{"formula": "Sc3GaN4", "sg": "Cmmm", "xc": "DFT-PBEsol", "bulk elastic modulus [GPa]": 211}
{"formula": "ordered Mg0.5Cd0.5S", "sg": "R-3m, rhombohedral", "case": "+0.75% (0001) biaxial strain", "xc": "DFT-PBE", "me* [m_0]": 0.29}
{"formula": "MgGeTi2O6", "sg": "R3", "case": "-1.5% biaxial strain in the (11-20) plane", "xc": "DFT-PBEsol", "V/N [Å³ per atom]": 10.7}
{"formula": "YInGa2O6", "sg": "R3", "xc": "DFT-PBEsol", "reciprocal of the direction-averaged inverse hole effective mass [m_0]": 1.928}
{"formula": "Si2GeO6", "sg": "C222, orthorhombic", "case": "-2% (001) biaxial strain", "xc": "DFT (LDA)", "total energy per atom referenced to zero strain [meV per atom]": 4.263, "average in-plane stress (tensile positive) [GPa]": -2.219}
{"formula": "InBNAs", "sg": "P3m1, trigonal", "xc": "DFT-r2SCAN", "lattice parameter a [Å]": 3.451, "lattice parameter c [Å]": 5.798, "crystal density [g/cm^3]": 5.957, "average nearest-neighbor distance [Å]": 1.845}
{"formula": "Al3PAsSb", "sg": "Imm2, orthorhombic", "xc": "DFT-PBEsol", "V/N [Å³ per atom]": 24.0}
{"formula": "MgZnSe2", "sg": "R3m", "xc": "PET-OMat-S (machine-learned potential)", "G_Hill [GPa]": 20.44, "VRH Young's modulus [GPa]": 53.87, "energy relative to the R-3m phase [meV per atom]": -171.0}
{"formula": "NiFe", "sg": "R-3m", "xc": "DFT (LDA)", "total magnetic moment per atom [μ_B/atom]": 1.52, "lab value": "Fe0.5Ni0.5 (alloy, Fm-3m): saturation moment per atom 1.56 μB (single crystal, 300 K, disordered, volume magnetization)"}
{"formula": "gallium yttrium nitride (GaY3N4)", "sg": "P-43m, cubic", "xc": "GW (G0W0@PBE)", "calculated minimum direct band gap [eV]": 1.083}
{"formula": "YLiS2O8", "sg": "Amm2, orthorhombic", "case": "at 10 gigapascals", "xc": "DFT (LDA)", "calculated bandgap energy [eV]": 5.21}
{"formula": "sodium indium oxide (NaInO2)", "sg": "R-3m, rhombohedral", "case": "uniaxial [11-20] strain of +1%", "xc": "revPBE+D3(BJ)", "me* [m_0]": 0.29}